First-principles data

We ran r2SCAN on MgO8Zn7 (P3m1, no. 156) ((0001) plane strained biaxially by -1.5%) and found that its lattice constant a is 6.380 Å, its lattice constant c is 5.278 Å, its density is 5.443 g/cm³, its mean distance to the nearest neighbour is 1.958 Å, its shortest distance from O to its first shell of neighbours is 1.948 Å and its longest distance from O to its first shell of neighbours is 1.973 Å.

When HgMgO2 (R-3m, no. 166) (under an applied pressure of 16 GPa) is calculated with HSE06, the volume is 11.9 Å³/atom.

We ran PBEsol on InGa2N3 (P3m1) (on the lattice of InAl2N3) (remark: without LO-TO splitting) and found that its top optical phonon is 758 cm-1.

When InGaAlN3 (P3m1) (-3% biaxial strain in the (11-20) plane) is calculated with r2SCAN, the volume is 11.9 Å³/atom.

We ran PBEsol on Mn4NiPt3 (P4/mmm, no. 123) and found that its bulk modulus is 179 GPa.

When C2MoTa (R3m, no. 160) is calculated with HSE06, the volume is 10.7 Å³/atom.

When Rh2ZnAl (Fm-3m) is calculated with SOGGA11, the volume is 13.7 Å³/atom.

When FeNi4Rh (Amm2, no. 38) is calculated with HSE06 (remark: doubtful: the cell isn't fully relaxed), the energy of formation is -0.19 eV/atom.

We ran r2SCAN on rhombohedral perovskite potassium niobium oxide ((11-20) plane strained biaxially by +2%) and found that its energy relative to the unstrained cell is 7.445 meV/atom and its mean in-plane stress, positive in tension is 4.367 GPa.

When RhSn2 (Fm-3m, no. 225) ((001) plane strained biaxially by -1%) is calculated with HSE06, the calculated band gap is 0.00 eV. Experimentally, unstrained RhSn2 (C16, I4/mcm) has a band gap of 0 eV (a metal, no gap).

We ran LDA on Na2MnSnCl6 (R3) and found that its volume is 23.6 Å³/atom.

When B3 beryllium selenide is calculated with LAK, the volume is 17.6 Å³/atom.

When Al3Nb2Pt (Cmmm, no. 65) ((001) plane strained biaxially by -1%) is calculated with PET-OMAD-S (machine-learned potential) (remark: without LO-TO splitting), the top optical phonon is 349 cm-1.

We ran PBEsol on B1 sodium bromide ([110] axis strained uniaxially by -2%) and found that its lowest optical phonon at the zone centre (negative if imaginary) is 135.5 cm⁻¹.

We ran SevenNet-l3i5 (machine-learned potential) on Mn3Fe5 (R32) (remark: doubtful: it relaxed to a cell whose proportions differ from the given one's by over 8%) and found that its shear modulus (Hill average) is 79.58 GPa, its Young's modulus (Hill average) is 201.8 GPa, its highest zone-centre vibration of the computed cell is 296.7 cm⁻¹, its energy of mixing from Mn and Fe in the Pm-3n structure is 32.75 meV/atom, its Poisson's ratio (Hill average) is 0.268 and its longitudinal speed of sound in a polycrystal is 5.561 km/s.

When Cd2Al2S2Se3 (P-3m1) is calculated with PBEsol+D3(BJ), the mean electron mass is 0.27 m_e.